Relaxed structures from a DFT study of SiH3CH3 adsorbed on Si-terminated PtSi(011) (axes b < a < c) precovered with 3.8 CH2CHCH2 per nm²

They can include metastable forms and reference structures, such as a clean host or a free molecule. Learned potentials proposed many of the starting structures, and made any amorphous part.

A slab (C19H36Pt48Si49), relaxed in rev-vdW-DF2 with the first 48 atoms held:
152
Lattice="13.2958 0 0 -5.9615 11.8844 0 0 0 27.5" pbc="T T F"
Si 6.135 1.099 6
Si 12.101 1.52 6
Si 1.321 4.07 6
Si 7.286 4.491 6
Si -3.494 7.041 6
Si 2.472 7.462 6
Si 4.988 10.012 6
Si -2.342 10.433 6
Pt 3.877 0.831 6.859
Pt 8.06 2.352 6.859
Pt -0.938 3.802 6.859
Pt 3.245 5.323 6.859
Pt 7.544 6.773 6.859
Pt -1.569 8.294 6.859
Pt 2.729 9.744 6.859
Pt 6.912 11.265 6.859
Pt 10.164 0.376 7.21
Pt 1.167 1.826 7.21
Pt 5.35 3.347 7.21
Pt 9.648 4.797 7.21
Pt 0.535 6.318 7.21
Pt 4.834 7.768 7.21
Pt -4.279 9.289 7.21
Pt 0.019 10.739 7.21
Si 7.906 0.108 8.069
Si 10.422 2.658 8.069
Si 3.091 3.079 8.069
Si 5.607 5.629 8.069
Si -1.723 6.051 8.069
Si 0.793 8.601 8.069
Si 6.758 9.022 8.069
Si -4.021 11.572 8.069
Si 4.608 0.151 9.099
Si 7.124 2.701 9.099
Si -0.206 3.122 9.099
Si 2.31 5.672 9.099
Si 8.275 6.093 9.099
Si -2.505 8.643 9.099
Si 3.461 9.065 9.099
Si 5.977 11.615 9.099
Pt 0.567 0.984 9.958
Pt 4.866 2.433 9.958
Pt 9.049 3.955 9.958
Pt 0.051 5.405 9.958
Pt 4.234 6.926 9.958
Pt 8.533 8.376 9.958
Pt -0.58 9.897 9.958
Pt 3.719 11.347 9.958
Pt -2.692 6.403 10.246
Pt 6.937 0.468 10.278
Pt 11.182 1.956 10.257
Pt 2.121 3.437 10.279
Pt 6.364 4.925 10.252
Pt 1.55 7.904 10.26
Pt 5.791 9.379 10.254
Pt -3.265 10.877 10.252
Si 2.849 1.295 11.081
Si 8.94 1.641 11.085
Si -1.941 4.251 11.087
Si 4.124 4.608 11.082
Si 6.533 7.226 11.086
Si -0.705 7.592 11.081
Si 1.704 10.21 11.086
Si 7.774 10.572 11.091
Si -0.43 1.177 12.316
Si 5.524 1.615 12.292
Si 8.029 4.142 12.297
Si 0.722 4.557 12.281
Si 3.223 7.098 12.291
Si 9.188 7.544 12.271
Si -1.561 10.083 12.29
Si 4.359 10.542 12.292
Pt 10.52 0.978 13.039
Pt 5.705 3.933 13.037
Pt 10.027 5.328 12.971
Pt 0.896 6.882 13.014
Pt 5.195 8.304 12.991
Pt -3.919 9.871 12.986
Pt 3.596 0.387 13.147
Pt 1.551 2.355 13.107
Pt 0.399 11.287 13.101
Pt 7.815 1.857 13.171
Pt -1.218 3.371 13.211
Pt 3.01 4.808 13.176
Pt 7.249 6.34 13.196
Pt -1.828 7.788 13.2
Pt 2.434 9.301 13.158
Pt 6.637 10.758 13.211
Si 1.337 0.098 14.098
Si 3.829 2.683 14.137
Si 9.778 3.125 14.109
Si -0.979 5.668 14.087
Si 4.962 6.084 14.107
Si 7.506 8.635 14.073
Si 0.178 9.021 14.095
Si 2.677 11.621 14.119
C -1.651 7.678 15.52
C 6.865 10.625 15.533
H -2.696 7.851 15.802
C -0.702 8.833 15.792
H 5.825 10.797 15.824
C -5.488 11.78 15.793
H 4.951 0.337 15.921
H 7.371 4.153 15.851
C -1.139 6.291 15.878
C 7.375 9.233 15.874
H -0.092 0.826 15.961
C 4.305 2.432 15.989
C 9.411 3.342 15.978
C 4.654 6.213 15.996
H 2.462 6.424 15.989
H -1.263 9.769 15.957
H 3.44 10.312 16.046
C 3.059 11.347 15.982
H 5.334 2.83 16.056
H 0.124 3.62 16.134
H 9.832 0.146 16.283
H 9.1 2.338 16.316
C 8.355 4.343 16.299
H 4.676 5.163 16.341
H -1.889 5.701 16.426
H -0.195 6.298 16.444
H 5.523 6.723 16.443
C 3.378 6.871 16.396
H 6.625 8.645 16.425
H 8.325 9.229 16.43
C 4.284 1.018 16.462
H 10.363 3.587 16.478
H 3.649 3.074 16.601
H -0.026 8.66 16.648
H 0.984 10.903 16.574
H -4.79 11.619 16.632
C 1.847 11.528 16.832
H 1.342 2.583 16.888
C 0.623 3.39 17.089
C 8.524 5.436 17.052
H 7.701 6.128 17.239
C 3.286 7.954 17.175
H 1.187 4.28 17.408
H 2.322 8.396 17.432
C 3.549 0.547 17.476
H 9.482 5.671 17.523
H 4.173 8.434 17.598
C 7.687 0.513 17.842
H -2.363 11.381 17.772
H 11.851 1.72 17.921
H 2.888 1.193 18.06
H 8.517 1.155 18.15
H 6.754 0.606 18.398
Si -0.613 2.868 18.401
H -1.54 3.993 18.735
H 0.084 2.444 19.653

A slab (C19H36Pt48Si49), relaxed in rev-vdW-DF2 with the first 48 atoms held:
152
Lattice="13.2958 0 0 -5.9615 11.8844 0 0 0 27.5" pbc="T T F"
Si 6.135 1.099 6
Si 12.101 1.52 6
Si 1.321 4.07 6
Si 7.286 4.491 6
Si -3.494 7.041 6
Si 2.472 7.462 6
Si 4.988 10.012 6
Si -2.342 10.433 6
Pt 3.877 0.831 6.859
Pt 8.06 2.352 6.859
Pt -0.938 3.802 6.859
Pt 3.245 5.323 6.859
Pt 7.544 6.773 6.859
Pt -1.569 8.294 6.859
Pt 2.729 9.744 6.859
Pt 6.912 11.265 6.859
Pt 10.164 0.376 7.21
Pt 1.167 1.826 7.21
Pt 5.35 3.347 7.21
Pt 9.648 4.797 7.21
Pt 0.535 6.318 7.21
Pt 4.834 7.768 7.21
Pt -4.279 9.289 7.21
Pt 0.019 10.739 7.21
Si 7.906 0.108 8.069
Si 10.422 2.658 8.069
Si 3.091 3.079 8.069
Si 5.607 5.629 8.069
Si -1.723 6.051 8.069
Si 0.793 8.601 8.069
Si 6.758 9.022 8.069
Si -4.021 11.572 8.069
Si 4.608 0.151 9.099
Si 7.124 2.701 9.099
Si -0.206 3.122 9.099
Si 2.31 5.672 9.099
Si 8.275 6.093 9.099
Si -2.505 8.643 9.099
Si 3.461 9.065 9.099
Si 5.977 11.615 9.099
Pt 0.567 0.984 9.958
Pt 4.866 2.433 9.958
Pt 9.049 3.955 9.958
Pt 0.051 5.405 9.958
Pt 4.234 6.926 9.958
Pt 8.533 8.376 9.958
Pt -0.58 9.897 9.958
Pt 3.719 11.347 9.958
Pt -2.692 6.403 10.246
Pt 6.937 0.468 10.278
Pt 11.182 1.956 10.256
Pt 2.121 3.437 10.279
Pt 6.364 4.925 10.253
Pt 1.55 7.904 10.26
Pt 5.791 9.379 10.254
Pt -3.265 10.877 10.252
Si 2.849 1.295 11.081
Si 8.94 1.641 11.085
Si -1.941 4.251 11.087
Si 4.124 4.608 11.082
Si 6.533 7.226 11.087
Si -0.705 7.592 11.081
Si 1.704 10.21 11.086
Si 7.774 10.572 11.092
Si -0.43 1.177 12.316
Si 5.524 1.615 12.292
Si 8.029 4.142 12.297
Si 0.722 4.557 12.281
Si 3.223 7.098 12.29
Si 9.188 7.544 12.271
Si -1.562 10.083 12.29
Si 4.359 10.542 12.292
Pt 10.52 0.978 13.039
Pt 5.704 3.933 13.037
Pt 10.026 5.328 12.97
Pt 0.896 6.882 13.014
Pt 5.195 8.304 12.991
Pt -3.919 9.871 12.986
Pt 3.596 0.387 13.147
Pt 1.551 2.355 13.108
Pt 0.399 11.287 13.101
Pt 7.815 1.857 13.171
Pt -1.218 3.371 13.211
Pt 3.01 4.809 13.176
Pt 7.249 6.34 13.197
Pt -1.828 7.788 13.2
Pt 2.434 9.301 13.158
Pt 6.637 10.758 13.212
Si 1.337 0.098 14.098
Si 3.829 2.683 14.137
Si 9.778 3.125 14.108
Si -0.979 5.668 14.087
Si 4.961 6.084 14.107
Si 7.506 8.635 14.073
Si 0.178 9.022 14.095
Si 2.677 11.621 14.118
C -1.651 7.679 15.52
C 6.866 10.626 15.534
H -2.695 7.852 15.803
C -0.702 8.834 15.793
H 5.826 10.798 15.825
C -5.486 11.78 15.794
H 4.962 0.34 15.916
H 7.363 4.127 15.859
C -1.139 6.291 15.879
C 7.376 9.233 15.875
H -0.09 0.826 15.964
C 4.304 2.431 15.989
C 9.414 3.343 15.978
C 4.652 6.213 15.996
H 2.46 6.432 15.988
H -1.263 9.769 15.957
H 3.442 10.312 16.045
C 3.059 11.347 15.982
H 5.33 2.836 16.06
H 0.141 3.623 16.13
H 9.833 0.146 16.282
H 9.117 2.337 16.32
C 8.347 4.333 16.298
H 4.67 5.163 16.341
H -1.887 5.702 16.428
H -0.194 6.299 16.443
H 5.522 6.721 16.444
C 3.378 6.875 16.396
H 6.626 8.645 16.425
H 8.326 9.229 16.43
C 4.29 1.016 16.458
H 10.365 3.603 16.472
H 3.643 3.067 16.601
H -0.025 8.66 16.648
H 0.986 10.899 16.575
H -4.788 11.618 16.632
C 1.848 11.526 16.832
H 1.349 2.584 16.897
C 8.507 5.434 17.041
C 0.635 3.397 17.089
H 7.677 6.116 17.23
C 3.289 7.958 17.176
H 1.204 4.287 17.402
H 2.326 8.403 17.434
C 3.556 0.538 17.47
H 9.466 5.686 17.503
H 4.178 8.435 17.6
C 7.687 0.512 17.841
H -2.35 11.371 17.763
H 11.855 1.743 17.93
H 2.892 1.178 18.056
H 8.515 1.155 18.148
H 6.753 0.603 18.398
Si -0.608 2.894 18.402
H -1.532 4.025 18.72
H 0.083 2.483 19.66

A slab (C19H36Pt48Si49), relaxed in rev-vdW-DF2 with the first 48 atoms held:
152
Lattice="13.2958 0 0 -5.9615 11.8844 0 0 0 27.5" pbc="T T F"
Si 6.135 1.099 6
Si 12.101 1.52 6
Si 1.321 4.07 6
Si 7.286 4.491 6
Si -3.494 7.041 6
Si 2.472 7.462 6
Si 4.988 10.012 6
Si -2.342 10.433 6
Pt 3.877 0.831 6.859
Pt 8.06 2.352 6.859
Pt -0.938 3.802 6.859
Pt 3.245 5.323 6.859
Pt 7.544 6.773 6.859
Pt -1.569 8.294 6.859
Pt 2.729 9.744 6.859
Pt 6.912 11.265 6.859
Pt 10.164 0.376 7.21
Pt 1.167 1.826 7.21
Pt 5.35 3.347 7.21
Pt 9.648 4.797 7.21
Pt 0.535 6.318 7.21
Pt 4.834 7.768 7.21
Pt -4.279 9.289 7.21
Pt 0.019 10.739 7.21
Si 7.906 0.108 8.069
Si 10.422 2.658 8.069
Si 3.091 3.079 8.069
Si 5.607 5.629 8.069
Si -1.723 6.051 8.069
Si 0.793 8.601 8.069
Si 6.758 9.022 8.069
Si -4.021 11.572 8.069
Si 4.608 0.151 9.099
Si 7.124 2.701 9.099
Si -0.206 3.122 9.099
Si 2.31 5.672 9.099
Si 8.275 6.093 9.099
Si -2.505 8.643 9.099
Si 3.461 9.065 9.099
Si 5.977 11.615 9.099
Pt 0.567 0.984 9.958
Pt 4.866 2.433 9.958
Pt 9.049 3.955 9.958
Pt 0.051 5.405 9.958
Pt 4.234 6.926 9.958
Pt 8.533 8.376 9.958
Pt -0.58 9.897 9.958
Pt 3.719 11.347 9.958
Pt -2.692 6.403 10.246
Pt 6.937 0.468 10.279
Pt 11.182 1.956 10.256
Pt 2.121 3.437 10.279
Pt 6.364 4.925 10.252
Pt 1.55 7.904 10.26
Pt 5.791 9.379 10.254
Pt -3.265 10.877 10.252
Si 2.849 1.295 11.081
Si 8.94 1.641 11.085
Si -1.941 4.251 11.087
Si 4.124 4.608 11.082
Si 6.533 7.226 11.086
Si -0.705 7.592 11.081
Si 1.704 10.21 11.086
Si 7.774 10.572 11.092
Si -0.429 1.177 12.316
Si 5.525 1.615 12.291
Si 8.03 4.142 12.297
Si 0.723 4.557 12.281
Si 3.224 7.098 12.291
Si 9.189 7.544 12.271
Si -1.561 10.083 12.29
Si 4.36 10.542 12.292
Pt 10.52 0.978 13.039
Pt 5.705 3.933 13.035
Pt 10.027 5.328 12.971
Pt 0.897 6.882 13.013
Pt 5.195 8.304 12.992
Pt -3.918 9.87 12.985
Pt 3.597 0.387 13.146
Pt 1.552 2.355 13.108
Pt 0.4 11.287 13.101
Pt 7.815 1.857 13.171
Pt -1.217 3.371 13.211
Pt 3.011 4.808 13.177
Pt 7.25 6.34 13.196
Pt -1.827 7.788 13.2
Pt 2.435 9.301 13.158
Pt 6.637 10.758 13.212
Si 1.338 0.097 14.097
Si 3.831 2.682 14.137
Si 9.779 3.125 14.109
Si -0.978 5.668 14.087
Si 4.963 6.084 14.107
Si 7.507 8.635 14.073
Si 0.179 9.021 14.095
Si 2.678 11.621 14.118
C -1.648 7.678 15.522
C 6.867 10.625 15.535
H 7.377 4.173 15.845
H -2.692 7.85 15.805
C -0.698 8.832 15.794
H 5.827 10.798 15.826
C -5.484 11.78 15.794
H 4.957 0.332 15.913
C -1.136 6.29 15.879
C 7.376 9.233 15.874
H -0.088 0.826 15.964
C 4.315 2.428 15.986
H 5.346 2.823 16.048
C 9.408 3.343 15.978
C 4.656 6.211 15.996
H 2.466 6.446 15.989
H -1.259 9.767 15.961
H 3.443 10.313 16.045
C 3.061 11.348 15.982
H 0.166 3.646 16.125
H 9.834 0.147 16.281
H 9.089 2.342 16.314
C 8.36 4.352 16.298
H 4.666 5.161 16.339
H -1.884 5.7 16.428
H -0.191 6.296 16.442
H 5.531 6.711 16.445
C 3.386 6.882 16.398
H 6.626 8.644 16.425
H 8.327 9.227 16.43
C 4.292 1.014 16.457
H 10.361 3.581 16.48
H 3.665 3.071 16.603
H -0.02 8.657 16.647
H 0.987 10.903 16.576
H -4.785 11.617 16.632
C 1.85 11.528 16.833
H 1.366 2.584 16.871
C 0.659 3.399 17.079
C 8.534 5.439 17.058
H 7.717 6.138 17.245
C 3.306 7.963 17.182
H 1.235 4.277 17.409
H 2.345 8.413 17.441
C 3.559 0.542 17.472
H 9.492 5.664 17.535
H 4.198 8.433 17.606
C 7.692 0.512 17.844
H -2.354 11.375 17.766
H 11.858 1.754 17.887
H 2.901 1.188 18.059
H 8.521 1.153 18.152
H 6.759 0.604 18.401
Si -0.587 2.881 18.383
H -1.494 4.016 18.733
H 0.103 2.427 19.628

A slab (C19H36Pt48Si49), relaxed in rev-vdW-DF2 with the first 48 atoms held:
152
Lattice="13.2958 0 0 -5.9615 11.8844 0 0 0 27.5" pbc="T T F"
Si 6.135 1.099 6
Si 12.101 1.52 6
Si 1.321 4.07 6
Si 7.286 4.491 6
Si -3.494 7.041 6
Si 2.472 7.462 6
Si 4.988 10.012 6
Si -2.342 10.433 6
Pt 3.877 0.831 6.859
Pt 8.06 2.352 6.859
Pt -0.938 3.802 6.859
Pt 3.245 5.323 6.859
Pt 7.544 6.773 6.859
Pt -1.569 8.294 6.859
Pt 2.729 9.744 6.859
Pt 6.912 11.265 6.859
Pt 10.164 0.376 7.21
Pt 1.167 1.826 7.21
Pt 5.35 3.347 7.21
Pt 9.648 4.797 7.21
Pt 0.535 6.318 7.21
Pt 4.834 7.768 7.21
Pt -4.279 9.289 7.21
Pt 0.019 10.739 7.21
Si 7.906 0.108 8.069
Si 10.422 2.658 8.069
Si 3.091 3.079 8.069
Si 5.607 5.629 8.069
Si -1.723 6.051 8.069
Si 0.793 8.601 8.069
Si 6.758 9.022 8.069
Si -4.021 11.572 8.069
Si 4.608 0.151 9.099
Si 7.124 2.701 9.099
Si -0.206 3.122 9.099
Si 2.31 5.672 9.099
Si 8.275 6.093 9.099
Si -2.505 8.643 9.099
Si 3.461 9.065 9.099
Si 5.977 11.615 9.099
Pt 0.567 0.984 9.958
Pt 4.866 2.433 9.958
Pt 9.049 3.955 9.958
Pt 0.051 5.405 9.958
Pt 4.234 6.926 9.958
Pt 8.533 8.376 9.958
Pt -0.58 9.897 9.958
Pt 3.719 11.347 9.958
Pt -2.691 6.402 10.246
Pt 6.938 0.468 10.278
Pt 11.181 1.955 10.258
Pt 2.12 3.437 10.278
Pt 6.362 4.924 10.253
Pt 1.551 7.904 10.26
Pt 5.791 9.38 10.253
Pt -3.265 10.877 10.252
Si 2.849 1.296 11.082
Si 8.94 1.64 11.087
Si -1.941 4.25 11.087
Si 4.122 4.607 11.085
Si 6.533 7.226 11.08
Si -0.703 7.592 11.08
Si 1.704 10.211 11.087
Si 7.773 10.574 11.092
Si -0.431 1.175 12.318
Si 5.524 1.616 12.293
Si 8.029 4.138 12.296
Si 0.721 4.559 12.282
Si 3.221 7.101 12.293
Si 9.19 7.544 12.266
Si -1.561 10.085 12.288
Si 4.36 10.541 12.294
Pt 10.52 0.975 13.045
Pt 5.703 3.934 13.042
Pt 10.026 5.326 12.97
Pt 0.893 6.885 13.014
Pt 5.199 8.303 12.987
Pt -3.917 9.871 12.98
Pt 3.596 0.389 13.149
Pt 1.549 2.357 13.107
Pt 0.398 11.288 13.102
Pt 7.815 1.856 13.173
Pt -1.218 3.37 13.211
Pt 3.007 4.814 13.18
Pt 7.253 6.336 13.185
Pt -1.831 7.787 13.195
Pt 2.433 9.303 13.161
Pt 6.64 10.755 13.216
Si 1.337 0.097 14.098
Si 3.825 2.686 14.137
Si 9.779 3.125 14.11
Si -0.98 5.668 14.085
Si 4.961 6.083 14.102
Si 7.512 8.629 14.066
Si 0.173 9.023 14.098
Si 2.674 11.62 14.123
C -1.665 7.678 15.512
C 6.88 10.605 15.539
H -2.712 7.837 15.792
C -0.731 8.845 15.784
H 5.841 10.761 15.843
C -5.488 11.774 15.794
H 4.973 0.373 15.933
H 7.401 4.208 15.861
C -1.137 6.297 15.874
C 7.418 9.22 15.872
H -1.304 9.778 15.923
H -0.106 0.813 15.953
C 4.281 2.454 15.995
C 9.418 3.34 15.98
C 4.706 6.255 15.999
C 3.035 11.352 15.995
H 5.295 2.885 16.081
H 3.403 10.314 16.073
H 0.027 3.582 16.164
H 4.415 8.423 16.209
H 9.816 0.14 16.3
H 9.085 2.342 16.313
C 8.388 4.363 16.315
H 4.232 5.331 16.364
H -1.875 5.704 16.435
H -0.185 6.317 16.423
H 5.737 6.285 16.399
C 3.941 7.458 16.422
H 8.39 9.235 16.389
C 4.287 1.04 16.468
H 10.377 3.561 16.479
H 6.705 8.623 16.46
H 3.595 3.077 16.594
H 0.947 10.943 16.568
H -4.792 11.627 16.637
H -0.067 8.69 16.652
C 1.818 11.555 16.833
H 1.275 2.561 16.891
C 2.737 7.446 17.003
C 0.534 3.342 17.112
C 8.585 5.432 17.095
H 2.22 6.507 17.22
H 7.784 6.145 17.3
H 2.231 8.371 17.286
C 3.55 0.552 17.473
H 1.074 4.24 17.45
H 9.547 5.628 17.575
C 7.663 0.545 17.839
H -2.345 11.388 17.768
H 11.795 1.617 17.915
H 2.869 1.185 18.05
H 8.5 1.173 18.153
H 6.726 0.655 18.386
Si -0.681 2.763 18.42
H -1.619 3.865 18.795
H 0.037 2.315 19.651
